Computed values

## B2 CuPd in No. 221, Mn_Cu, 1/16 substitution
PBEsol results
lattice constant a: 2.967 Å
mean distance from the doped site to its 8 nearest neighbours: 2.578 Å
change in volume per atom: 0.474 %

## ScInN₂ in No. 25, C_N (site 5 of 6), with 8.33% carbon
r2SCAN results
lattice constant a: 3.251 Å
lattice constant b: 4.642 Å
lattice constant c: 9.709 Å
mean distance from the doped site to its 6 nearest neighbours: 2.322 Å
change in volume per atom: 0.978 %

## GeSiO4 in I41md, Sb substituting for Ge, 1 in 6
PBEsol results
lattice constant a: 6.170 Å
lattice constant c: 5.663 Å
mean distance from the doped site to its 6 nearest neighbours: 2.032 Å
change in volume per atom: 4.049 %

## Be5ZnO6 in Cm
LDA results
lattice constant a: 10.16 Å
lattice constant b: 2.729 Å
lattice constant c: 6.620 Å

## rock-salt PbTe in Fm-3m, Bi substituting for Pb, 1 in 16
PBE results
lattice constant a: 6.564 Å
mean distance from the doped site to its 6 nearest neighbours: 3.222 Å
change in volume per atom: -0.248 %

## half-Heusler MgCuSn
r2SCAN results
lattice constant a: 6.176 Å
experiment: a = 6.22 Å

## niobium arsenide in No. 109, W_Nb, 1/18 substitution
PBEsol results
lattice constant a: 3.435 Å
lattice constant c: 11.58 Å
mean distance from the doped site to its 6 nearest neighbours: 2.582 Å
change in volume per atom: -0.478 %

## HfPtBi in No. 107
PBE results
lattice constant a: 3.415 Å
lattice constant c: 11.73 Å

## Al₈As₇Bi in No. 25
PBEsol results
lattice constant a: 4.076 Å
lattice constant b: 8.160 Å
lattice constant c: 11.50 Å

## Fe5Rh4Co in P4/m, Pt substituting for Fe (8-fold site), 20% Pt
PBE results
lattice constant a: 6.819 Å
lattice constant c: 2.904 Å
mean distance from the doped site to its 8 nearest neighbours: 2.750 Å
change in volume per atom: 2.624 %

## TiCoSi in No. 189, Ru_Co, with 16.7% ruthenium
PBEsol results
lattice constant a: 6.046 Å
lattice constant c: 3.677 Å
mean distance from the doped site to its 12 nearest neighbours: 2.649 Å
change in volume per atom: 2.096 %

## Ga2AlPAs2 in P3m1
PBEsol results
lattice constant a: 3.957 Å
lattice constant c: 9.688 Å